Calculated properties

Formula  Symmetry  Case  Theory  Remark  Result
reaction Ti(N(CH3)2)* + H* → Ti* + HN(CH3)2* on Si-terminated TiSi(210) (axes b < c < a)  -  -  rev-vdW-DF2  this method missed its lab check; the saddle is only one stage's, and another may be higher; DFT didn't follow the whole path  activation barrier from the separately adsorbed reactants 1.46 eV
gas-phase dissociative ionization e⁻ + BCl2(NHtBu) → BCl2 + NHtBu⁺ (rearranged) + 2 e⁻  -  -  r2SCAN-D4//ωB97X-D3(BJ)  not checked against measurements  thermochemical threshold energy at 0 K 10.21 eV
O at an interstitial site in a-InGaZnO4  -  at a site where it rests at charge 0 as a peroxide ion, with O bonded to Ga at 2.04 Å, Zn at 2.16 Å, In at 2.27 Å, and O bonded to Ga at 2.06 Å, Ga at 2.15 Å, In at 2.42 Å  DD-PBE0  a learned potential made the glass; not checked against measurements, and a related check on crystals missed; a single hole may be bound too weakly; one site in one model  effective correlation energy U -0.61 eV
gas-phase dissociative electron attachment e⁻ + BH2(NHtBu) → BH(NHtBu)⁻ + H  -  -  ωB97M-V//ωB97X-D3(BJ)  not checked against measurements  thermochemical threshold energy at 0 K 4.55 eV
cubic MgO  Fm-3m, cubic  B_{Mg} center, neutral charge state, spin S = 1/2, off-site relaxation of boron, concentration 1x10^20 cm^-3  r2SCAN + T-matrix and Boltzmann transport  this method missed its lab check; leaves out scattering by the defect's spin or reorientation  mean phonon-defect scattering rate from the force-constant change alone (2 THz) 0.50 ns⁻¹; mean phonon-defect scattering rate from the force-constant change alone (3 THz) 2.8 ns⁻¹; mean phonon-defect scattering rate from the force-constant change alone (4 THz) 11 ns⁻¹; mean phonon-defect scattering rate from the force-constant change alone (6 THz) 160 ns⁻¹; mean phonon-defect scattering rate from the force-constant change alone (8 THz) 150 ns⁻¹; mean phonon-defect scattering rate from the force-constant change alone (12 THz) 190 ns⁻¹
clean NiSi(010) (Pnma setting, b the shortest axis)  -  surface Ni atom (bonded to 4 Si, and to Cl and Hf of the adsorbate; 0.3 Å above the adsorbate-free surface's top heavy atom) beside intact adsorbed HfCl4, coverage 0.89 × 10¹⁴ cm⁻²  RPBE ΔSCF on r2SCAN+rVV10 geometries  its lab check passed, but had no case like this; the thin slab distorts; the surface is metastable, as it has a lower form  core-level Ni 2p3/2 binding-energy shift (relative to the substrate's own line) -0.72 eV
gas-phase reaction [InCl2I]2 → 2 InCl2I  -  -  ωB97M-V//PBE0-D3(BJ)  -  dissociation enthalpy at 298 K 123.0 kJ/mol; Gibbs energy of reaction at 298 K and 1 bar 68 kJ/mol; Gibbs energy of reaction at 500 K and 1 bar 28 kJ/mol; Gibbs energy of reaction at 700 K and 1 bar -11 kJ/mol
rearranged form of amorphous SiO2 with F  -  one impact of a neutral 50 eV Ar atom, incident along the normal, aimed at a point 0.1 Å from the middle of the widest gap between the top atoms, on a line that passes 1.84 Å from F 0.5 Å below the top and 1.56 Å from O 1.2 Å below the top, slab at 0 K, depths below the host's highest atom, negative above it  r2SCAN molecular dynamics  one trajectory, not a mean; a learned potential made the glass  kinetic energy of the slab (at 254.1 fs) 14.49 eV
freestanding corundum-type Al2O3 (α phase, R-3c) nanosheet with (10-10) faces and a thickness of 12 cation layers  -  9 adsorbed H2O per face per 62 Å² surface unit cell, indices based on a 4.8 × 4.8 × 13.0 Å unit cell  LDA on r2SCAN+rVV10 geometries  not checked against measurements; some molecules are loosely bound and turn easily; sensitive to the arrangement of H  magnitude of the difference between its faces' vacuum levels 0.01 eV
β-Si3N4(0001) with surface group densities of 6.0 nm⁻² (OH) and 6.0 nm⁻² (NH)  -  reaction O-[C3H9Si]* + MoCl5 → O-MoCl4* + [C3H9Si]Cl at a full inhibitor layer of (dimethylamino)trimethylsilane (bound by SiMe3(NMe2) + H* → SiC3H9* + C2H7N; 2.0 per nm²), cell footprint 1.50 nm²  r2SCAN+rVV10  not checked against measurements; from a constrained structure, not a true saddle; the slab has a lower form  transition-state energy (relative to the separated reactants) 1.72 eV; activation barrier (from the adsorbed state) 2.17 eV
amorphous Ga2O3 (a-Ga2O3)  -  Ga atom (neighbours O at 1.85, 1.87, 1.89, 1.97 and 2.12 Å; nearest metal Ga at 3.00 Å; 4.21 Å from the defect) at an O vacancy holding one H (charge 0; as H on metal; the missing O was bonded to 2 Ga; nearest metals Ga at 1.2 Å, Ga at 2.2 Å, Ga at 3.2 Å, Ga at 3.5 Å and Ga at 3.5 Å)  LAK on r2SCAN geometries  not checked against measurements; a learned potential made the glass; the isotropic part lacks core polarization; this form is never the stable one in HSE06  isotropic ⁶⁹Ga hyperfine coupling 20.8 MHz; principal ⁶⁹Ga hyperfine value (smallest in size) 19.4 MHz; principal ⁶⁹Ga hyperfine value (middle in size) 19.9 MHz; principal ⁶⁹Ga hyperfine value (largest in size) 23.2 MHz
H2* on Mo(321)  -  -  rev-vdW-DF2  this method missed its lab check on binding energies  harmonic free energy of adsorption at 10 Pa (200 °C) 0.52 eV; harmonic free energy of adsorption at 10 Pa (300 °C) 0.71 eV; harmonic free energy of adsorption at 10 Pa (400 °C) 0.91 eV
Si-doped t-Hf0.5Zr0.5O2 (P42/nmc, 9.38% Si on cation sites)  -  σ = 0, single SQS configuration, Zr15Hf14Si3O64  HSE06 on r2SCAN+rVV10 geometries  not checked against measurements; the tetragonal cell is distorted, and is tetragonal only on average  highest filled level relative to the polar Pca21 phase's (aligned at the anions) -0.14 eV; lowest empty level relative to the polar Pca21 phase's (aligned at the anions) 0.20 eV
the aqueous equilibrium [Si(C3H3O4)(OH)3(H2O)] + C3H4O4 ⇌ [Si(C3H2O4)(C3H3O4)(OH)(H2O)2] + H2O  -  ligand, in any protonation state: malonate  ωB97M-V/SMD//B3LYP-D4 with 12 explicit outer waters  not checked against measurements, and ωB97M-V/SMD's mean absolute error on binding constants is 1.8 log units  log10 of the equilibrium constant at 25 °C -1.5; standard Gibbs energy of reaction at 25 °C 8.8 kJ/mol
BaHg  Pm-3m  r2SCAN structure  PBEsol + Boltzmann transport with a constant mean free path  the same calculation in r2SCAN missed its lab check; the mean Hall coefficient's sign depends on the scattering that is assumed  ordinary weak-field Hall coefficient at 295 K (negative if electron-like) 1.89 ×10⁻¹⁰ m³/C
electron ionization of gaseous RuBr2(CO)4 with neutral loss of RuBr2(CO)3 to leave CO⁺ and 2 free electrons  -  -  PBE0-D3(BJ)//ωB97X-D3(BJ)  not checked against measurements  thermochemical threshold energy at 0 K 15.25 eV
gaseous Sc(SiH3)Cp2  -  -  ωB97X-D3(BJ)  -  dipole moment 4.23 D
tetragonal Rh4Ba3Ge16  I4/mmm, tetragonal  relaxed using the r2SCAN functional  r2SCAN + spin-orbit coupling + Boltzmann transport with a constant mean free path  not checked against measurements  transverse orbital magnetoresistance Δρ/ρ (averaged over three axes, with field times mean free path at 100 T nm) 7.5 %; transverse orbital magnetoresistance Δρ/ρ (averaged over three axes, with field times mean free path at 1000 T nm) 160 %; longitudinal orbital magnetoresistance Δρ/ρ (averaged over three axes, with field times mean free path at 100 T nm) 2.9 %; longitudinal orbital magnetoresistance Δρ/ρ (averaged over three axes, with field times mean free path at 1000 T nm) 35 %
V_O defect in amorphous In-Ga oxide, In/Ga = 1/1  -  180-atom supercell, sample 6  r2SCAN + transition-state theory  a learned potential made the glass; not checked against measurements  activation energy of the defect's diffusivity (charge +2, 100 to 400 °C) 1.13 eV; log10 of the diffusivity's Arrhenius prefactor in cm²/s (charge +2, 100 to 400 °C) -2.8
the reaction Ru(acac)2* + H* → Ru(acac)* + Hacac* on Ru(10-15)  -  Hacac: acetylacetone (enol), acac: acetylacetonate  r2SCAN+rVV10//rev-vdW-DF2  the same calculation in rev-vdW-DF2 missed its lab check; close to its periodic image, so may depend on the cell's size  activation barrier from the separately adsorbed reactants 1.61 eV
TiN(100) (clean surface)  -  reaction [C5H7O2]* + Mo(PhEt)2 → [C5H7O2]Mo(PhEt)* + PhEt (Mo(PhEt)2 = bis(ethylbenzene)molybdenum) at a full inhibitor layer of acetylacetone (enol) (bound by Hacac → C5H7O2* + ½ H2; 3.4 per nm²), less one molecule per cell,, cell footprint 1.78 nm²  rev-vdW-DF2//r2SCAN+rVV10  not checked against measurements  reaction energy (from the separated reactants to the adsorbed products) 0.37 eV; reaction energy (from the separated reactants to the separated products) 0.77 eV
tetragonal TiPbO3  P4mm, tetragonal  Ru_{Pb} center  r2SCAN with HSE06 band edges  less sure for a partly filled d or f shell; the host's gap is unsure  transition level above valence band (+4/+1) 0.68 eV; transition level below conduction band (+4/+1) 2.38 eV; transition level above valence band (+1/0) 1.49 eV; transition level below conduction band (+1/0) 1.56 eV
anatase TiO2 supercell of 8 formula units with 2 La substituting for Ti and 2 F for O  -  lowest-energy configuration found, relaxed to zero stress, space group P-1, parent anatase axes with a ≤ b, single domain at 0 K and constant strain  r2SCAN+rVV10 with PBEsol's Born charges and ε∞  this method missed its lab check; the anatase cell is partly reconstructed  mean static permittivity 57.3; static permittivity along a 55.6; static permittivity along b 59.0; static permittivity along c 57.4
the gas-phase ion-pair formation e⁻ + GaHI → GaH⁺ + I⁻ + e⁻  -  -  PBE0-D3(BJ)//ωB97X-D3(BJ)  not checked against measurements  thermochemical threshold energy at 0 K 7.25 eV